formula; space group; method; result
Br2Cl4K2Nb; C2/m, no. 12; r2SCAN+rVV10; band centre from the valence band top (filled shells, Cl 3p) -4.09 eV
AuBiS2; Cm, no. 8; r2SCAN+rVV10; band centre from the valence band top (filled shells, S 3p) -2.80 eV
As3Ga5S3; Pmm2, no. 25; r²SCAN; "band centre from the valence band top (filled shells, As 4p) -3.07 eV; electrons per atom (filled shells, S 3p) 4.6; band centre from the valence band top (filled shells, S 3p) -3.00 eV"
CsGaSe3; P21/c, no. 14; r2SCAN+rVV10; band centre from the valence band top (filled shells, Se 4p) -2.25 eV